r²SCAN predicts that an O atom (bonded to 4 Zn; 3.47 Å from the defect) at an O vacancy (charge +2; the missing O was bonded to 2 In and 1 Zn; nearest metals Zn at 2.3 Å, In at 2.3 Å, In at 2.8 Å, In at 3.1 Å and In at 3.2 Å) in In-Ga-Zn oxide (amorphous, 2:1:3 metal atomic ratio) (remark: such values missed their lab check; a learned potential made the glass) has a ¹⁷O quadrupole coupling constant (C_Q) of -2.17 MHz and an EFG asymmetry parameter η of 0.70.
rev-vdW-DF2 predicts that an ordered monolayer of the alkyne C10H18 (R-C≡CH → RCC* + ½ H2, R = octyl) on bare Ta(110) (4.35 molecules per nm², 1 per cell) (remark: this kind of calculation missed its lab check; such tilts were far too large) has an angle between the chain axis and the surface normal of 38 °.
r²SCAN predicts that interfacial W at coincident Ir(111)/TiN(001) (area per solute 1.02 nm², supercell with 16:11 surface cells, rotation angle 4.3°, in-plane strains in TiN of 3.6% and 0.3%) (remark: not checked against measurements; an idealized interface, with no sites tried inside the TiN) has a segregation energy at the most stable site, relative to a substitutional site in bulk Ir (negative = favorable segregation) of -0.14 eV.
HSE06 ΔSCF on r2SCAN geometries gives an O atom (neighbours Ga at 1.86 Å (which has 4 O), In at 2.07 Å (6 O), In at 2.09 Å (5 O)) in In-Ga-Zn oxide (amorphous, 1:1:2 metal atomic ratio) (quenched structure 8, no defects) (remark: not checked against measurements; a learned potential made the glass) an O 1s BE shift vs. mean O BE of the defect-free film of 0.24 eV.
r²SCAN predicts that Nb_W in a-W₆₄B₂₀N₁₆ (averaged over the different sites) (remark: not checked against measurements; a learned potential made the glass) has a site-substitution energy against elemental bulk Nb and W of -0.58 eV.
rev-vdW-DF2//r2SCAN+rVV10 predicts that GeH4 adsorbed on bare β-Si3N4(0001) (coverage 0.67 per nm², reacted: split into GeH3 (on N and Si) and H (on Si), 1 Ge-H bond opened) (remark: not checked against measurements; the surface is metastable, as it has a lower form; other products may be lower) has an E_ads for reactive adsorption from the gas phase (negative if exothermic) of -3.20 eV.
PBEsol on HSE06 geometries predicts that C on Al's site next to Zr on Al's site in α-Al2O3 (R-3c) (charge +1, spin 1/2, about C3 symmetry, nucleus: Al with 6 O at 1.84 to 1.96 Å, 2.96 Å from the atom with the most spin, mean of 3 alike) (remark: this charge is never the stable one; the isotropic part lacks core polarization) has a ²⁷Al isotropic hyperfine coupling constant of 6.71 MHz and a ²⁷Al anisotropic hyperfine constant b (A∥ = a + 2b) of 0.93 MHz.
PBEsol predicts that a (110) superlattice composed of the perovskites SrTiO₃ and SrHfO₃ (alternating layers 3 and 1 cation planes thick, mechanically free) (remark: not checked against measurements) has a ΔEf w.r.t. 0.75 SrTiO₃ + 0.25 SrHfO₃ (both perovskite) of 64.5 meV per formula unit.
HSE06 gives a Hf dopant on a Zr site next to a Ga dopant on a Zr site in monoclinic ZrO₂ (charge 0, spin 1/2, about C1 symmetry, nucleus: Zr with 7 O at 2.05 to 2.29 Å, 2.29 Å from the atom with the most spin) (remark: a lower, rearranged state exists; the isotropic part is numerically unsure by about 3 MHz; the isotropic part lacks core polarization) a ⁹¹Zr isotropic hyperfine coupling constant of 9.00 MHz.
G0W0@ωB97X-D3(BJ)//ωB97X-D3(BJ) gives gaseous MoCpCl(CO)3 (name: tricarbonylchloro(cyclopentadienyl)molybdenum) (remark: not checked against measurements) an EB of occupied level 25 (numbered from the HOMO, degenerate levels grouped) of 34.7 eV.
DD-PBE0 on HSE06 geometries predicts that a vacancy on the O sublattice next to a W dopant on a Hf site in HfZrO₄ (Pc) (polar orthorhombic phase, Hf and Zr in alternate (001) planes, charge -1, spin 1/2, on the O site with 1 Hf and 2 Zr at a mean 2.11 Å, about C1 symmetry, nucleus: O with 1 Hf at 2.06 Å, 1 W at 2.06 Å and 1 Zr at 2.26 Å, 2.06 Å from the atom with the most spin) (remark: this charge is never the stable one; the ground state is unsure; the sign means little, as η is near 1) has a ¹⁷O NQCC of -3.05 MHz.
HSE06 on r2SCAN geometries predicts that an O atom (bonded to 4 Zn; 3.10 Å from the defect) at an O vacancy holding one H (charge -1; as H on metal; the missing O was bonded to 2 Ga and 1 Zn; nearest metals Ga at 1.7 Å, Zn at 1.9 Å, Ga at 2.5 Å, Zn at 3.2 Å and Ga at 3.3 Å) in amorphous In-Ga-Zn oxide (In:Ga:Zn = 1:3:6) (remark: such values missed their lab check; a learned potential made the glass; it may ionize in a larger cell; metals trap two of the electrons, and in HSE06 such forms are almost never as stable as charge +1) has a ¹⁷O quadrupole coupling constant (C_Q) of 1.27 MHz.
LAK on r2SCAN geometries gives a Zn atom (bonded to 4 O; 3.61 Å from the defect) at an O vacancy holding two H (charge +2; as one H on metal and a hydroxyl; the missing O was bonded to 2 Ga and 1 Zn; nearest metals Ga at 1.9 Å, Ga at 1.9 Å, Ga at 2.9 Å, Zn at 3.0 Å and Zn at 3.3 Å) in amorphous Ga-Zn oxide (Ga:Zn = 1:2) (remark: such values missed their lab check; a learned potential made the glass) a ⁶⁷Zn quadrupolar coupling constant C_Q of 19.5 MHz.
rev-vdW-DF2 gives SiIOCH(CH3)2 adsorbed on Si/Ti-terminated Ti5Si3(0001) (remark: the program warned about an electronic state) a net adsorbate charge (Bader partitioning of the electron density) of -0.91 e, a ΔWF on adsorption, 1.44 nm² per adsorbate of -0.28 eV and a highest-frequency harmonic mode of the adsorbate of 3021 1/cm.
HSE06 predicts that Si on Ga's site near the interface of amorphous HfO2 on amorphous InGa3Zn2O8 (0.6 Å into the amorphous InGa3Zn2O8 from interface 2, at a site bonded to 4 O) (remark: one site in one model; shallow levels aren't counted) has an equilibrium charge state over the entire bandgap of amorphous InGa₃Zn₂O₈ of 1 e.
PBEsol predicts that F adatom on clean wz-ZnO(10-10), single-adatom limit (remark: the same calculation in r2SCAN+rVV10 missed its lab check on barriers) has a lowest hopping diffusion barrier of 0.316 eV and a hopping diffusion barrier along the second easiest direction of 1.724 eV.
DD-PBE0 on HSE06 geometries predicts that Se on O's site in bixbyite In2O3 (Ia-3) (charge +1, spin 1/2, about C1 symmetry, nucleus: In with 6 O at 2.11 to 2.27 Å, 4.48 Å from the atom with the most spin) (remark: this charge is never the stable one; rough, as it's sensitive to the k-mesh; the isotropic part lacks core polarization) has an indium-115 isotropic HFC constant of -45.2 MHz and a ¹¹⁵In anisotropic HF coupling A_aniso (A∥ = A_iso + 2A_aniso) of 7.00 MHz.
r2SCAN ΔSCF on r2SCAN+rVV10 geometries gives an N atom (bonded to 2 C and Hf, and to Hf of the surface) of intact adsorbed Hf(NMe2)4 on hydroxylated monoclinic HfO2(-111), with 2.3 terminal OH, 2.3 bridging OH and 2.3 H2O per nm² (coverage 0.76 per nm²) (remark: its lab check passed, but had no case like this; at best metastable, as a reacted form is lower; a bond of the surface opens) a N 1s binding energy (referenced to the vacuum level of the adsorbate-free surface, calibrated to one measured line) of 402.94 eV.
r2SCAN+rVV10//rev-vdW-DF2 predicts that the reaction Rh(Me-amd)(CO)2* + O* → Rh(Me-amd)(CO)* + CO2* on Rh(111) precovered with 10.2 O per nm² (1.57 nm² cell, Me-amd: N,N'-dimethylacetamidinate) (remark: the same calculation in rev-vdW-DF2 missed its lab check on clean surfaces' barriers; the barrier may be too high, as the path starts above the reactants' lowest state; the barrier may be too low, as DFT didn't follow the whole path; a lower path may have been missed; DFT didn't follow the whole path; the slab's lower magnetic state isn't used) has a ΔE‡ from the separately adsorbed reactants of 1.59 eV.
r2SCAN+rVV10//rev-vdW-DF2 predicts that the reaction Ir(EtCp)(cod)* → Ir(cyclo[CCH2CH2CHCHCH2CH2CH])(EtCp)* + H* on Ir(211) precovered with 1.1 (EtCp) per nm² (1.82 nm² cell, cod: 1,5-cyclooctadiene) (remark: the same calculation in rev-vdW-DF2 missed its lab check on clean surfaces' barriers; the barrier may be far too high, as the path may not begin at the reactant's lowest pose; the layer rearranges into a higher form than its reference, and a lower one may exist; the search may have missed a lower arrangement of the layer; the clean surface was searched harder than the layer) has a transition-state destabilization relative to the clean surface, both energies referenced to the gas (positive = less stable) of 1.18 eV.
LAK on r2SCAN geometries predicts that an O atom (bonded to 2 In and 1 Ga at 1.82 to 2.36 Å) in In-Ga-Zn oxide (amorphous, 3:2:1 metal atomic ratio) (quenched structure 7, no defects) (remark: such values missed their lab check; a learned potential made the glass) has a ¹⁷O quadrupole coupling constant (C_Q) of 5.59 MHz.
r2SCAN+rVV10 predicts that cation-codoped polar orthorhombic Hf₀.₅Zr₀.₅O₂ containing Ge (6.25% of cation sites) and Ce (6.25% of cation sites) (zero stress, one Hf₁₄Zr₁₄Ge₂Ce₂O₆₄ special quasirandom structure (SQS)) has an effective CN of Ce of 6.5, an average bond distance of Ce to its bonded neighbors of 2.251 Å, an effective CN of O of 3.2 and an average bond distance of O to its bonded neighbors of 2.117 Å.
r2SCAN with HSE06 band edges gives a Ru dopant on a Zn site in cubic MgZn₃Se₄ (P-43m) (ordered alloy, under the most favorable growth conditions for the defect, Δμ_Ru = 0 eV and Δμ_Zn = -0.92 eV relative to the elemental phases) (remark: not checked against measurements) a defect formation energy at the valence band maximum (q = +2) of 0.73 eV, a defect formation energy at the valence band maximum (q = +1) of 1.31 eV, a defect formation energy at the valence band maximum (q = 0) of 2.33 eV, a defect formation energy at the valence band maximum (q = -1) of 4.42 eV, a defect formation energy at the valence band maximum (q = -2) of 7.68 eV and an energy of defect formation with the Fermi level at the gap centre of 2.33 eV.
LAK on r2SCAN geometries predicts that an O atom (of a hydroxyl; neighbours Ga at 1.87 Å (which has 4 O), In at 2.26 Å (5 O), In at 2.45 Å (5 O); H at 1.032 Å; 1.03 Å from the defect) at interstitial H (charge -1; as a hydroxyl; nearest metals Ga at 2.3 Å, Ga at 2.4 Å, In at 2.7 Å, In at 2.8 Å and In at 3.0 Å) in In-Ga-Zn oxide (amorphous, 2:3:1 metal atomic ratio) (remark: such values missed their lab check; a learned potential made the glass; metals trap two of the electrons, and in HSE06 such forms are almost never as stable as charge +1; includes a lasting rearrangement of the glass) has a ¹⁷O quadrupole coupling constant (C_Q) of 3.80 MHz and an EFG asymmetry parameter η of 0.74.
HSE06-D3(BJ)//r2SCAN+rVV10 gives the reaction Si3H8(g) + H* → SiH3* + Si2H6(g) (exchange with a surface group; the two bonds swap partners) at a surface Sn atom next to Ge on Ge(001)-2x1:H (surface supercell of 2.56 nm²) (remark: not checked against measurements) an activation energy with respect to the adsorbed reactant of 1.86 eV, a transition state energy with respect to the isolated reactants of 1.19 eV, an Ea,rev (from adsorbed products) of 2.11 eV and an overall activation energy, largest rise from any state to a later one, with desorption included of 1.86 eV.
r2SCAN on r2SCAN+rVV10 geometries gives an N atom (in C6H18N3Sn; bonded to 2 C and Sn; one of 2 alike) of reacted Sn(NMe2)4 (split into C6H18N3Sn (on Cu) and C2H6N (on Cu)) on adsorbate-free Cu(111) (θ = 0.67 nm⁻²) (remark: other products may be lower) a Bader atomic charge q(N) in the electronic ground state of -1.28 e, a Bader charge of N with the core hole (hole charge included) of -1.18 e, a Bader electrons gained by the adsorbate upon core-hole creation (overestimates the charge transfer) of 0.62 and a difference between the highest and lowest initial-state N 1s shifts of like atoms of 0.23 eV.
TASK predicts that the S-for-C substitution in the near-interface region of SiO₂ on polar-oriented 4H-SiC (1.2 Å deep in 4H-SiC from interface 1, SiO₂ on the (0001) Si face, 4-fold Si-coordinated site) (remark: one site in one model; a metastable level in HSE06; the same calculation in HSE06 missed its lab check) has a position of the +2/+1 charge transition level relative to the valence-band maximum of 4H-SiC of 2.36 eV and a position of the +1/0 charge transition level relative to the valence-band maximum of 4H-SiC of 2.30 eV.
r²SCAN gives an H atom (neighbours In at 1.79 Å (which has 4 O), In at 2.30 Å (4 O); nearest O at 2.61 and 2.76 Å) at an O vacancy with one H 2.3 Å away (charge -1; as H on metal; the missing O was bonded to 3 In and 1 Ga; the metals nearest to the vacant site are In at 1.9 Å, In at 1.9 Å, Ga at 2.1 Å, In at 2.6 Å and Ga at 3.6 Å) in amorphous InGaZnO₄ (a-InGaZnO₄) (remark: such values missed their lab check, which had only other elements; a learned potential made the glass; it may ionize in a larger cell; metals trap two of the electrons, and in HSE06 such forms are almost never as stable as charge +1) a nuclear quadrupole coupling constant C_Q of ²H of 0.050 MHz and an EFG asymmetry parameter η of 0.21.
r2SCAN+rVV10 predicts that the reaction NH3(g) + H* → NH2* + H2(g) (exchange with a surface group; the molecule's H atom bonds to the surface group's H atom, and the rest of the molecule stays on the surface) at a surface In atom on otherwise clean InN(11-20) surface (surface supercell of 1.40 nm²) (remark: the saddle covers only a later part of the step) has a Bader partial charge of the reacting indium atom at the transition state of 1.60 e and a Bader partial charge of the reacting nitrogen atom at the transition state of -1.20 e.
ωB97M-V/C-PCM//B3LYP-D4 predicts that the aqueous cleavage of the Si-O bond of Si(OSiH3)2(O⁻)-OSiH3 (a cluster model of SiO2 in an alkali) by HF2⁻ (explicit solvation by 3 further H2O, 1 mol dm⁻³ etchant, by an associative mechanism) (remark: this method missed its lab check; the change with temperature is unreliable; continuum solvation is poor at so high a charge) has a log10 of the Eyring rate constant per bond (s⁻¹) at 80 °C and 1 M etchant of 5.4.
PBEsol gives the band of the O-H stretch of OH bonded to Si (one mode per cell) at the reacting site after the step O-H* + O-MoO2Cl* → (O)2MoO2* + HCl (earlier: MoO2Cl2 binds at O-H and loses Cl as HCl) on (OH + H)/Si(100)-(2×1) with one pair on every dimer and all pairs oriented alike along the row (simulation cell of 1.2 nm²) (remark: not checked against measurements; the product may have lower forms; rough, from few k-points) an IR band intensity per simulation cell (sum over both field directions parallel to the surface) of 9.9 km/mol.
HISS gives a Pd dopant on an In site in InP (net spin moment: 2 μB for charge +1, 3 μB for charge 0) (remark: the same atoms are lower as another defect; the spin is unsure; this method missed its lab check) a trap level Et − Ev (+/0) of 0.08 eV and a donor ionization energy (+/0) of 1.65 eV.